{"compound": "CaCu₂As₂ (calcium copper arsenide)", "space_group": "P4/nmm", "method": "GGA-PBEsol", "reflectance at 589 nm [%]": 43.01, "refractive index at 589 nm": 3.470, "refractive index at 193 nm": 1.676, "extinction coefficient at 193 nm": 2.285}
{"compound": "TaZrAl₄ intermetallic", "space_group": "F4̄3m", "method": "SCAN", "reflectance at 589 nm [%]": 53.38, "refractive index at 589 nm": 3.963, "extinction coefficient at 589 nm": 3.062, "refractive index at 193 nm": 1.259, "extinction coefficient at 193 nm": 2.699}
{"compound": "CrSn₂O₆ (chromium tin oxide)", "space_group": "P4₂/mnm", "method": "GGA-PBEsol", "remark": "doubtful", "reflectance at 589 nm [%]": 19.53, "extinction coefficient at 589 nm": 0.454}
{"compound": "GaIn₂Te₂S", "space_group": "P4mm", "system": "P = 4 GPa", "method": "LAK", "reflectance at 589 nm [%]": 36.61, "refractive index at 589 nm": 2.949, "extinction coefficient at 589 nm": 1.737, "refractive index at 193 nm": 1.333, "extinction coefficient at 193 nm": 2.283}
{"compound": "WNb₃C₂N₂", "space_group": "P3m1", "method": "SCAN", "reflectance at 589 nm [%]": 45.02, "refractive index at 589 nm": 4.285, "extinction coefficient at 589 nm": 1.801, "refractive index at 193 nm": 2.260, "extinction coefficient at 193 nm": 2.407}
{"compound": "18R-ZnS", "observed": "ZnS (zincblende, F-43m): refractive index 2.36 (single crystal, n0)", "method": "r²SCAN", "reflectance at 589 nm [%]": 18.18, "refractive index at 589 nm": 2.487, "refractive index at 193 nm": 3.160, "extinction coefficient at 193 nm": 1.994}
{"compound": "ordered PbGe₀.₇₅Sn₀.₂₅", "space_group": "Cmm2", "method": "TASK", "reflectance at 589 nm [%]": 37.49, "refractive index at 589 nm": 3.149, "extinction coefficient at 589 nm": 1.714, "refractive index at 193 nm": 0.867, "extinction coefficient at 193 nm": 2.073}
{"compound": "V₂WC₂ (vanadium tungsten carbide)", "space_group": "Cmc2₁", "method": "r²SCAN", "remark": "doubtful: two programs disagree under PBEsol", "reflectance at 589 nm [%]": 56.47, "extinction coefficient at 589 nm": 3.427, "extinction coefficient at 193 nm": 2.349}